DFT results

Q: What does r2SCAN meta-GGA give for orthorhombic Y₂Cu₃In in Fmmm?
A: The reflectance at 450 nm is 39 %, the reflectance at 550 nm is 64 %, the reflectance at 633 nm is 72 % and the reflectance at 650 nm is 73 %.

Task: estimate the r2SCAN meta-GGA result for orthorhombic Yb₂Au in Pnma.
Answer: reflectance at 450 nm 62 %, reflectance at 550 nm 59 %, reflectance at 633 nm 58 % and reflectance at 650 nm 57 %

Q: What does r2SCAN meta-GGA give for tetragonal MoFeRh₂ in I4/mmm?
A: The reflectance at 450 nm is 65 %, the reflectance at 550 nm is 62 %, the reflectance at 633 nm is 64 % and the reflectance at 650 nm is 64 %.

Q: What does r2SCAN meta-GGA give for Y2W2Ge2C in C2/m?
A: The reflectance at 450 nm is 44 %, the reflectance at 550 nm is 46 %, the reflectance at 633 nm is 46 % and the reflectance at 650 nm is 46 %.

Task: estimate the r2SCAN meta-GGA result for rutile platinum(IV) oxide in P4₂/mnm.
Answer: reflectance at 450 nm 29 %, reflectance at 550 nm 30 %, reflectance at 633 nm 27 % and reflectance at 650 nm 26 %

Q: What does r2SCAN meta-GGA give for HfTiSi4 in Amm2?
A: The reflectance at 450 nm is 51 %, the reflectance at 550 nm is 52 %, the reflectance at 633 nm is 52 % and the reflectance at 650 nm is 53 %.

Task: estimate the r2SCAN meta-GGA result for Ti2MnIr in Fm-3m.
Answer: reflectance at 450 nm 65 %, reflectance at 550 nm 64 %, reflectance at 633 nm 61 % and reflectance at 650 nm 61 %

Task: estimate the r2SCAN meta-GGA result for orthorhombic W₃NiB₃ in Cmcm.
Answer: reflectance at 450 nm 53 %, reflectance at 550 nm 55 %, reflectance at 633 nm 56 % and reflectance at 650 nm 56 %

Q: What does r2SCAN meta-GGA give for trigonal Ca₄Pd₂Ag₃ in P3̄m1?
A: The reflectance at 450 nm is 49 %, the reflectance at 550 nm is 70 %, the reflectance at 633 nm is 70 % and the reflectance at 650 nm is 70 %.

Task: estimate the r2SCAN meta-GGA result for TiCoRhGa in F-43m.
Answer: reflectance at 450 nm 52 %, reflectance at 550 nm 51 %, reflectance at 633 nm 47 % and reflectance at 650 nm 46 %

Task: estimate the r2SCAN meta-GGA result for orthorhombic Ba₃Ga₂SnSi in Imm2.
Answer: reflectance at 450 nm 44 %, reflectance at 550 nm 44 %, reflectance at 633 nm 42 % and reflectance at 650 nm 42 %

Q: What does r2SCAN meta-GGA give for Cu3Sb in P63/mmc?
A: The reflectance at 450 nm is 57 %, the reflectance at 550 nm is 68 %, the reflectance at 633 nm is 73 % and the reflectance at 650 nm is 73 %.